DFT results

When rhombohedral Y2Al5InN8 (yttrium aluminum indium nitride) [R-3m] is calculated with PET-OMAD-S+D3(BJ) (machine-learned potential), the compression modulus is 213 GPa. When the (100) surface of NbRuAl2 [I-4m2] (7.9 Å film) is calculated with rSCAN, the average DOS within approximately ±0.2 eV of the Fermi level is 0.366 states/eV per atom. We ran DFT-PBE on a (010)-oriented surface of orthorhombic ZrTiSi2 (zirconium titanium silicide) [Pmn2_1] (20.3 Å film) and found that its surface formation energy is 2.41 J m-2. We ran DFT-PBE on a (100)-oriented surface of tetragonal LaOCl [P4/nmm] (4.1 Å film) and found that its ionisation energy is 6.82 eV. When Na2BaMgN2O8 [P-3] is calculated with r2SCAN+rVV10, the electron band mass is 0.68 m₀. We ran DFT (LDA) on a sheet of YMoSe3 [P3m1] (1 layer) and found that its calculated energy gap is 0.00 eV. We ran PBEsol+D3 on a 2D sheet of monoclinic PbSnI4 (lead tin iodide) [P2/m] (1 layer) and found that its E_vac − E_CBM is 3.86 eV. We ran DFT-PBE on WMoO6 [P4cc] and found that its lattice parameter a is 5.281 angstrom and its c lattice constant is 8.138 angstrom. When monoclinic MnSSe [P2/m] is calculated with rev-vdW-DF2, the net spin moment is 0.90 μB per atom. We ran PET-OMat-S (machine-learned potential) on a (0001)-oriented surface of hexagonal Li2AuP (lithium gold phosphide) [P6_3/mmc] (3.9 Å film) and found that its surface formation energy is 0.40 J m-2. When a neutral missing oxygen atom (v(O)) in orthorhombic Si2N2O [Cmc2_1] (30-atom cell) is calculated with HSE06@PBE, the calculated maximum gap around the Fermi energy is 5.705 eV and the calculated HOMO-LUMO gap is 5.705 eV. We ran DFT-PBE on a silicon atom occupying an aluminum lattice site (Si(Al)) in trigonal AlBN2 [P3m1] (1 in 9) and found that its calculated maximum gap around the Fermi energy is 3.867 eV and its calculated HOMO-LUMO gap is 0.000 eV. We ran PBE+D3(BJ) on monoclinic LiBiCl4 (lithium bismuth chloride) [C2/m] and found that its average interlayer spacing is 5.857 angstrom. When monoclinic Ca2SnP2Cl2 [Pm] is calculated with DFT-PBEsol, the lattice parameter a is 7.333 angstrom, the unit-cell edge length b is 4.023 angstrom, the c lattice constant is 12.31 angstrom and the conventional-cell β is 95.03 °. We ran DFT-PBEsol on a germanium atom occupying a phosphorus lattice site (Ge(P)) in hexagonal Li3P (under +2% of biaxial strain in the (0001) plane, 5.56% Ge) and found that its lattice parameter a is 4.314 angstrom, its c lattice constant is 7.532 angstrom, its average bond length at the dopant site (11 nearest neighbors) is 2.700 angstrom and its ΔV_atom/V_atom is 0.469 %. We ran RPBE on a (10-10)-oriented surface of trigonal Zr3CN2 [P-3m1] (11.3 Å film) (remark: doubtful: it includes the strain energy of another functional's geometry) and found that its surface formation energy is 2.41 J m-2. We ran DFT (LDA) on a (010)-oriented surface of monoclinic YScN2 (yttrium scandium nitride) [C2/m] (5.0 Å film) and found that its calculated energy gap is 0.17 eV. We ran DFT-PBEsol on a (11-20)-oriented surface of trigonal SnSi2Ge3 [P3m1] (8.1 Å film, hydrogen-capped) and found that its distance between the slab's top and bottom atomic planes, not counting H is 6.447 angstrom and its d_min (non-H atoms only) is 2.385 angstrom. When a neutral missing gallium atom (v(Ga)) in rhombohedral GaSc3O6 (gallium scandium oxide) [R-3] (40-atom cell) is calculated with DFT-r2SCAN, the average nearest-neighbor outward relaxation at the defect site is 0.122 angstrom and the max. displacement of host atoms is 0.138 angstrom. We ran DFT-PBE on a 2D sheet of Hf2Pt2Se3STe4 and found that its enthalpy of formation is -0.67 eV per atom. We ran PET-OMAD-S (machine-learned potential) on a neutral hydrogen interstitial defect (H(i)) in cubic RhAl3 intermetallic [Pm-3m] (32-atom cell, Al-rich) and found that its defect formation energy is 0.55 eV. When a neutral Ni vacancy in B20 NiSi [P213] (32-atom cell, Si-rich) is calculated with DFT-r2SCAN (remark: doubtful: it includes the strain energy of another functional's geometry), the defect formation energy is 0.34 eV. When a (11-20)-oriented surface of hexagonal ZrMoN2 (zirconium molybdenum nitride) [P-6m2] (7.3 Å film) is calculated with DFT-PBEsol, the surface formation energy is 2.34 J m-2. We ran DFT (LDA) on a (11-20)-oriented surface of WC-type NbN (7.3 Å film) and found that its mean nearest-neighbour distance is 2.120 angstrom, its vertical distance between the film's topmost and bottommost nuclei is 5.659 angstrom and its minimum interatomic distance is 2.034 angstrom.